DFT results

Q: What does r²SCAN shifted to the HSE06 gap give for silicon dioxide (No. 14)?
A: The refractive index at long wavelengths is 1.47, the electronic permittivity is 2.16, the refractive index at 589 nm is 1.48, the birefringence at long wavelengths is 0.005, the birefringence at 589 nm is 0.005 and the Abbe number is 91.
Experiment gives SiO2 (amorphous) an electronic permittivity of 2.15 (high-frequency dielectric constant). Experiment gives SiO2 (phase not stated) a size of the birefringence of 0.009. Experiment gives SiO2 (tridymite) a refractive index of 1.47 (at 589 nm).

Task: estimate the r²SCAN shifted to the HSE06 gap result for NaAuS3 (No. 15).
Answer: refractive index at long wavelengths 2.32, electronic permittivity 5.40, refractive index at 589 nm 2.50, birefringence at long wavelengths 0.546, birefringence at 589 nm 0.684 and onset of direct absorption at 1 per μm 2.77 eV

Q: What does r²SCAN shifted to the HSE06 gap give for Fr3Mg2F7 (No. 139)?
A: The refractive index at long wavelengths is 1.59, the electronic permittivity is 2.52, the refractive index at 589 nm is 1.60, the birefringence at long wavelengths is 0.001, the birefringence at 589 nm is 0.001 and the Abbe number is 80.

Task: estimate the r²SCAN+rVV10 shifted to the HSE06 gap result for Cs3LiCe2Se6 (C2/m).
Answer: refractive index at long wavelengths 2.40, electronic permittivity 5.74, refractive index at 589 nm 2.99, birefringence at long wavelengths 0.172, birefringence at 589 nm 0.583 and onset of direct absorption at 1 per μm 2.16 eV

Task: estimate the r²SCAN+U shifted to the HSE06 gap result for 6H-CsNiF3 (P63/mmc).
Answer: refractive index at long wavelengths 1.60, electronic permittivity 2.56, refractive index at 589 nm 1.61, birefringence at long wavelengths 0.005, birefringence at 589 nm 0.005 and Abbe number 69

Q: What does r²SCAN+rVV10 shifted to the HSE06 gap give for C12H10N10Zn (No. 2)?
A: The refractive index at long wavelengths is 1.82, the electronic permittivity is 3.32, the refractive index at 589 nm is 1.87, the birefringence at long wavelengths is 0.395, the birefringence at 589 nm is 0.435 and the Abbe number is 23.

Task: estimate the r²SCAN shifted to the HSE06 gap result for La2BiRhO6 (No. 14).
Answer: refractive index at long wavelengths 2.46, electronic permittivity 6.06, refractive index at 589 nm 2.64, birefringence at long wavelengths 0.094, birefringence at 589 nm 0.121 and onset of direct absorption at 1 per μm 2.76 eV

Task: estimate the r²SCAN+rVV10 shifted to the HSE06 gap result for Ag2HgSiTe2Se2 (C2).
Answer: refractive index at long wavelengths 3.05, electronic permittivity 9.31, refractive index at 589 nm 3.38, birefringence at long wavelengths 0.035, birefringence at 589 nm 0.365 and onset of direct absorption at 1 per μm 1.11 eV

Q: What does r²SCAN+U shifted to the HSE06 gap give for Mg2CrO4 (No. 15)?
A: The refractive index at long wavelengths is 2.05, the electronic permittivity is 4.22, the refractive index at 589 nm is 2.19, the birefringence at long wavelengths is 0.308, the birefringence at 589 nm is 0.432 and the onset of direct absorption at 1 per μm is 2.55 eV.

Q: What does r²SCAN+rVV10 shifted to the HSE06 gap give for RbLi2AgBr4 (No. 121)?
A: The refractive index at long wavelengths is 1.76, the electronic permittivity is 3.09, the refractive index at 589 nm is 1.79, the birefringence at long wavelengths is 0.019, the birefringence at 589 nm is 0.020 and the Abbe number is 32.

Task: estimate the r²SCAN shifted to the HSE06 gap with spin–orbit coupling result for Rb4Cd2PbGe (No. 38).
Answer: refractive index at long wavelengths 3.32, electronic permittivity 11.0, refractive index at 589 nm 3.81, birefringence at long wavelengths 0.615, birefringence at 589 nm 1.912 and onset of direct absorption at 1 per μm 0.74 eV

Q: What does r²SCAN+rVV10 shifted to the HSE06 gap give for TlSrBr3 (No. 11)?
A: The refractive index at long wavelengths is 1.89, the electronic permittivity is 3.59, the refractive index at 589 nm is 1.95, the birefringence at long wavelengths is 0.034, the birefringence at 589 nm is 0.039 and the Abbe number is 23.

Q: What does r²SCAN+rVV10 shifted to the HSE06 gap give for C16H13BrN2O3 (Cc)?
A: The refractive index at long wavelengths is 1.93, the electronic permittivity is 3.73, the refractive index at 589 nm is 2.07, the birefringence at long wavelengths is 0.086, the birefringence at 589 nm is 0.195 and the Abbe number is 7.0.

Q: What does r²SCAN+rVV10 shifted to the HSE06 gap give for Cs2LiAuCl6 (I4/mmm)?
A: The refractive index at long wavelengths is 1.95, the electronic permittivity is 3.82, the refractive index at 589 nm is 2.19, the birefringence at long wavelengths is 0.288, the birefringence at 589 nm is 0.434 and the onset of direct absorption at 1 per μm is 2.52 eV.

Task: estimate the r²SCAN+rVV10 shifted to the HSE06 gap result for BiTeAt (P3m1).
Answer: refractive index at long wavelengths 3.64, electronic permittivity 13.2, refractive index at 589 nm 5.13, birefringence at long wavelengths 0.186, birefringence at 589 nm 0.987 and onset of direct absorption at 1 per μm 1.54 eV

Q: What does r²SCAN+rVV10 shifted to the HSE06 gap give for thallium vanadium sulfide (No. 217)?
A: The refractive index at long wavelengths is 2.77, the electronic permittivity is 7.69, the refractive index at 589 nm is 3.11, the onset of direct absorption at 1 per μm is 2.73 eV, the calculated onset above band gap is 0.00 eV and the onset of direct absorption at 10 per μm is 2.88 eV.

Task: estimate the r²SCAN shifted to the HSE06 gap with spin–orbit coupling result for CaBi2B4O10 (No. 2).
Answer: refractive index at long wavelengths 1.93, electronic permittivity 3.74, refractive index at 589 nm 1.98, birefringence at long wavelengths 0.066, birefringence at 589 nm 0.071 and Abbe number 27

Task: estimate the r²SCAN+rVV10 shifted to the HSE06 gap result for C7H16N6O3 (P-1).
Answer: refractive index at long wavelengths 1.72, electronic permittivity 2.96, refractive index at 589 nm 1.76, birefringence at long wavelengths 0.383, birefringence at 589 nm 0.447 and Abbe number 21

Q: What does r²SCAN+rVV10 shifted to the HSE06 gap give for RbKNp2Cl8 (No. 2)?
A: The refractive index at long wavelengths is 1.73, the electronic permittivity is 2.99, the refractive index at 589 nm is 1.75, the birefringence at long wavelengths is 0.037, the birefringence at 589 nm is 0.042 and the Abbe number is 38.

Task: estimate the r²SCAN+rVV10 shifted to the HSE06 gap result for C12H12Ho2N2O16 (No. 2).
Answer: refractive index at long wavelengths 1.67, electronic permittivity 2.78, refractive index at 589 nm 1.69, birefringence at long wavelengths 0.141, birefringence at 589 nm 0.150 and Abbe number 47

Task: estimate the r²SCAN shifted to the HSE06 gap result for Na2CeMnS4 (No. 74).
Answer: refractive index at long wavelengths 2.51, electronic permittivity 6.31, refractive index at 589 nm 2.49, birefringence at long wavelengths 0.175, birefringence at 589 nm 0.367 and onset of direct absorption at 1 per μm 1.49 eV

Q: What does r²SCAN shifted to the HSE06 gap give for Np(PO4)F (No. 12)?
A: The refractive index at long wavelengths is 1.74, the electronic permittivity is 3.02, the refractive index at 589 nm is 1.77, the birefringence at long wavelengths is 0.034, the birefringence at 589 nm is 0.040 and the Abbe number is 38.

Task: estimate the r²SCAN shifted to the HSE06 gap result for Ca2RhF8 (No. 12).
Answer: refractive index at long wavelengths 1.63, electronic permittivity 2.66, refractive index at 589 nm 1.72, birefringence at long wavelengths 0.135, birefringence at 589 nm 0.315 and onset of direct absorption at 1 per μm 2.28 eV

Task: estimate the r²SCAN+rVV10 shifted to the HSE06 gap result for C18H16N2S3 (No. 15).
Answer: refractive index at long wavelengths 1.88, electronic permittivity 3.53, refractive index at 589 nm 1.94, birefringence at long wavelengths 0.161, birefringence at 589 nm 0.179 and Abbe number 21